First-principles data

With r²SCAN+rVV10, we obtain for Rb3CuCl5 [Ibam, #72] a formation energy from the elements of -1.80 eV atom⁻¹. With r²SCAN, we obtain for Bi2PtIrO8 [P2/m, #10] a formation energy from the elements of -0.87 eV atom⁻¹. With r²SCAN, we obtain for SrMgZn10 [Pmmm, #47] a formation energy from the elements of -0.13 eV atom⁻¹. With r²SCAN+rVV10, we obtain for Ba2MgPd4Bi3 [P-4m2, #115] a formation energy from the elements of -0.70 eV atom⁻¹. With r²SCAN, we obtain for LaRh3B [Pm-3m] a formation energy from the elements of -0.73 eV atom⁻¹. With r²SCAN+rVV10, we obtain for Cs3Rb3SrI8 [R-3m, #166] a formation energy from the elements of -1.77 eV atom⁻¹. With r²SCAN, we obtain for SrCu5Zn7 [Imm2, #44] a formation energy from the elements of -0.12 eV atom⁻¹. With r²SCAN, we obtain for Cs2ZnSn [Cmcm, #63] a formation energy from the elements of -0.26 eV atom⁻¹. With r²SCAN, we obtain for Sc4SiTeSe2 [P2/m, #10] a formation energy from the elements of -1.46 eV atom⁻¹. Calculations on Li2ThSnSe4 [P2/m] with r²SCAN+rVV10 yield a formation energy from the elements of -1.36 eV atom⁻¹. With r²SCAN+rVV10, we obtain for Cs3ReCl8 [P63mc] a formation energy from the elements of -1.62 eV atom⁻¹. Calculations on HgTcF5 [C2/c] with r²SCAN yield a formation energy from the elements of -1.99 eV atom⁻¹. Calculations on Nb2Fe3Ge [P6_3/mmc, #194] with r²SCAN yield a formation energy from the elements of -0.24 eV atom⁻¹. Calculations on Na3NpSb3Se8 [R-3m] with r²SCAN+rVV10 yield a formation energy from the elements of -0.89 eV atom⁻¹. With r²SCAN, we obtain for Li2(UO2)3(P2O7)2 [P-1] a formation energy from the elements of -2.79 eV atom⁻¹. With r²SCAN+rVV10, we obtain for Tl2OsBr6 [I4/mmm, #139] a formation energy from the elements of -0.60 eV atom⁻¹.